| compound | system | functional | remark | result |
|---|---|---|---|---|
| β-Si3N4(0001) with 6.0 NH2 and 6.0 NH per nm², then modified (NH2 replaced by F: 0.7 per nm²) | recoil ejection of SiF from the surface, kick along the outward normal to the group SiF as a whole, which has 3 Si-N bonds to the surface and whose Si lies 2.32 Å below the highest atom, 1.50 nm² cell at 0 K | PBEsol on r²SCAN geometries | not checked against measurements | neutral SiF removal energy at frozen geometry 13.34 eV |
| monolayer of MoS₂ with S replaced by F at 2.9 per nm² | recoil ejection of MoF from the surface, kick along the outward surface normal applied to MoF as a unit, bridging ligands included, 3 Mo-S, 2 Mo-F and 1 F-Mo surface bonds, Mo 1.51 Å beneath the topmost atom, 1.40 nm² supercell, T = 0 K | HSE06 on r²SCAN geometries | not checked against measurements | neutral MoF removal energy at frozen geometry 7.78 eV |
| initially bare amorphous InGaZnO4, then modified (O replaced by 2 F: 3.4 per nm²) | recoil ejection of GaF from the surface, kick along the outward normal to the group GaF as a whole with ligands that it shared with its neighbours, which has 2 Ga-O, 2 Ga-F and 1 F-Zn bonds to the surface and whose Ga lies 1.52 Å below the highest atom, 1.16 nm² cell at 0 K | HSE06 on r²SCAN geometries | not checked against measurements; a learned potential made the glass | neutral GaF removal energy at frozen geometry 9.89 eV |
| bare bixbyite Y2O3(111) | recoil ejection of O from the surface, highest-lying O (3 O-Y bonds to the surface) kicked 25° from the outward normal at a random open azimuth, 1.94 nm² in-plane cell, 0 K | PBEsol on r²SCAN geometries | not checked against measurements | energy to remove a neutral O atom to infinity without relaxation 9.88 eV |
| clean In₀.₅Ga₀.₅As(110) surface | recoil ejection of Ga from the surface, Ga recoil at polar 50° from the outward normal, random open azimuth, Ga 0.84 Å below the topmost atom with 3 bonds to surface As atoms, 1.46 nm² slab cell, 0 K | r2SCAN | not checked against measurements | energy to remove a neutral Ga atom to infinity without relaxation 5.85 eV |
| fluorinated α-Al2O3(0001), with 15.3 bridging F per nm², then modified (O replaced by 2 F: 1.5 per nm²) | recoil ejection of AlF2 from the surface, kick along the outward normal to the group AlF2 as a whole, which has 3 Al-F bonds to the surface and whose Al lies 1.10 Å below the highest atom, 1.37 nm² cell at 0 K | r²SCAN+rVV10 on r²SCAN geometries | not checked against measurements | neutral AlF₂ removal energy at frozen geometry 8.76 eV |
| bare amorphous HfO₂ plus 0.8 HF/nm² | recoil ejection of HfF from the surface, T = 0 K, supercell area 1.19 nm², outward normal recoil of the whole HfF species, with its Hf atom 2.00 Å deeper than the topmost atom and 5 Hf–O bonds to the surface | RPBE on r²SCAN geometries | not checked against measurements; a learned potential made the glass | neutral HfF removal energy at frozen geometry 17.01 eV |
| initially bare Al(110), then modified (added F: 1.1 per nm²) | recoil ejection of AlF from the surface, kick along the outward normal to the group AlF as a whole, which has 7 Al-Al bonds to the surface and whose Al lies 1.68 Å below the highest atom, 0.90 nm² cell at 0 K | r²SCAN+rVV10 on r²SCAN geometries | the same calculation in r2SCAN missed its lab check on differences between elements' cohesive energies | neutral AlF removal energy at frozen geometry 2.46 eV |
| rearranged form of fluorinated rutile TiO2(110), with terminal F and bridging F | recoil ejection of F from the surface, PKA: outermost F with 1 F–Ti bond to the surface, direction: outward normal, cell: 1.15 nm², temperature: 0 K | HSE06 on r²SCAN geometries | not checked against measurements | energy to remove a neutral F atom to infinity without relaxation 5.26 eV |
| Cl-modified Cu(111) (9.1 Cl nm⁻² added to the bare surface) | recoil ejection of Cl from the surface, PKA: outermost Cl with 3 Cl–Cu bonds to the surface, direction: outward normal, cell: 0.66 nm², temperature: 0 K | RPBE on r²SCAN geometries | the same calculation in r2SCAN missed its lab check on differences between elements' cohesive energies | energy to remove a neutral Cl atom to infinity without relaxation 1.97 eV |
| clean Si(100)-p(2×2) buckled-dimer surface after addition of 6.8 HCl per nm² | recoil ejection of Cl from the surface, PKA: outermost Cl with 1 Cl–Si bond to the surface, direction: outward normal, cell: 1.18 nm², temperature: 0 K | PBEsol on r²SCAN geometries | the same calculation in r2SCAN missed its lab check on differences between elements' cohesive energies | energy to remove a neutral Cl atom to infinity without relaxation 4.69 eV |
| initially bare TiN(111), ending in Ti, then modified (N replaced by 3 Cl: 3.2 per nm²) | recoil ejection of Cl from the surface, PKA: outermost Cl with 3 Cl–Ti bonds to the surface, direction: outward normal, cell: 0.93 nm², temperature: 0 K | r²SCAN+rVV10 on r²SCAN geometries | not checked against measurements | energy to remove a neutral Cl atom to infinity without relaxation 4.89 eV |